{"compound": "amorphous InGaZnO4 of low density (4.75 g/cm³)", "system": "Ga atom (bonded to 4 O; 3.48 Å from the defect) at an O vacancy (charge +2; the missing O was bonded to 2 In and 1 Ga; nearest metals Ga at 1.7 Å, In at 2.5 Å, In at 2.7 Å, Zn at 3.1 Å and In at 3.4 Å)", "method": "HSE06 on r²SCAN geometries", "remark": "such values missed their lab check; a learned potential made the glass", "quadrupole interaction constant C_Q of the ⁷¹Ga nucleus [MHz]": 20.1}
{"compound": "a-In–Ga–Zn–O with cation ratio In:Ga:Zn = 2:3:1", "system": "Ga atom (neighbours O at 1.81, 1.86 and 1.88 Å; H at 1.60 Å; nearest metal Zn at 3.06 Å; 1.6 Å from the defect) at an O vacancy holding one H (charge +1; as H on metal; the missing O was bonded to 2 In, 1 Ga and 1 Zn; nearest metals Ga at 1.8 Å, In at 2.1 Å, Zn at 2.5 Å, In at 2.5 Å and In at 3.6 Å)", "method": "HSE06 on r²SCAN geometries", "remark": "such values missed their lab check; a learned potential made the glass", "quadrupole interaction constant C_Q of the ⁷¹Ga nucleus [MHz]": -14.5, "asymmetry ηQ of the quadrupole coupling tensor": 0.88}